Simulation summary

compound, space group, system, theory, lattice strain Δd/d0 of the (0001) planes [%]
As3PPb6, "R-3m, No. 166", +0.5% biaxial strain parallel to (0001), PBEsol, -0.655
Si7Sn3, "R3m, No. 160", -2.4% biaxial strain parallel to (0001), r2SCAN, 1.052
AlC2GeTi4, "P-6m2, No. 187", +2.4% biaxial strain parallel to (0001), PBE, -1.171
N2VZr, "P-3m1, No. 164", -3% biaxial strain parallel to (0001), PBEsol, 2.003
BiNa2O6Sb, "R3, No. 146", -1% biaxial strain parallel to (0001), PBE, 0.580
CGe3Si2Sn2, "R3m, No. 160", -1% biaxial strain parallel to (0001), PBEsol, 0.424
GaHgO6Sn2, "R3, No. 146", +1% biaxial strain parallel to (0001), PBEsol, -1.078
Hg3SSeTe, P3m1, +1.6% biaxial strain in the (0001) plane, PBE, -1.189
AlNZr2 MAX phase, -, -1% biaxial strain parallel to (0001), PBE, 0.756
CSiSn2, "R3m, No. 160", -1% biaxial strain parallel to (0001), PBE, 0.444
Co3Cu4Pt, "P3m1, No. 156", +1.6% biaxial strain parallel to (0001), PBEsol, -1.142
AuCuLi4Sb2, "R3m, No. 160", +1% biaxial strain parallel to (0001), PBEsol, -0.305
NaLi5P2, P3m1, +2% biaxial strain in the (0001) plane, PBEsol, -0.850
GaLiSSe, "P3m1, No. 156", +1% biaxial strain parallel to (0001), PBE+D3(BJ), -0.467
BN, "P-6m2, No. 187", +2% biaxial strain parallel to (0001), rev-vdW-DF2, -0.038
GaAlO3, R3, +1% biaxial strain in the (0001) plane, PBEsol, -0.605
TaMoS2Te2, P3m1, +2.4% biaxial strain in the (0001) plane, PBE+D3(BJ), -0.743
COV2, "R-3m, No. 166", -1% biaxial strain parallel to (0001), PBEsol, 0.815
CdSSeZn, "P3m1, No. 156", -3% biaxial strain parallel to (0001), PBEsol, 2.170
Ti3Ta3Ru4Cu2, P-3m1, -1.2% biaxial strain in the (0001) plane, r2SCAN, 1.148
C5Ta3Zr2, "R-3m, No. 166", -2.4% biaxial strain parallel to (0001), PBEsol, 1.617
In2N5Sc3, "R-3m, No. 166", +2.4% biaxial strain parallel to (0001), PBEsol, -1.306
rhombohedral KNbO3, -, -0.8% biaxial strain parallel to (0001), PBE, 0.382
S3SeTi2, "P3m1, No. 156", -2.4% biaxial strain parallel to (0001), PBE+D3(BJ), 1.145